compound & symmetry & system & theory & remark & mean electron mass [electron masses] \\
\hline
PbCs$_2$O$_3$ & Cmc2$_1$ & - & PBEsol+D3 & - & 0.45 \\
ordered Hf$_{0.25}$Zr$_{0.75}$O$_2$ & P$\bar{4}$m2 & (001) biaxial strain, ε = -1.5% & DFT (PBE) & - & 0.92 \\
hexagonal yttrium monoaluminate & - & - & DFT (PBEsol) & - & 0.40 \\
Bi$_2$YO$_4$Cl & P4/mmm & - & DFT (LDA) & - & 0.26 \\
TiMg$_2$GeO$_6$ & R3 & (10$\bar{1}$0) biaxial strain, ε = -0.8% & DFT (PBE) & - & 1.37 \\
Mo$_2$WS$_4$Se$_2$ & P3m1 & +1.5% strain applied along the [1$\bar{1}$00] axis & GFN1-xTB (tight binding) & doubtful: it relaxed to a cell whose proportions differ from the given one's by over 8% & 0.82 \\
rock-salt strontium monoselenide & - & (001) biaxial strain, ε$_∥$ = +3%, ε$_⊥$ = 0 & DFT (PBEsol) & doubtful & 0.40 \\
AsTaF8 & Cmmm & on the lattice of SbTaF8 & PBE+D3(BJ) & - & 2.22 \\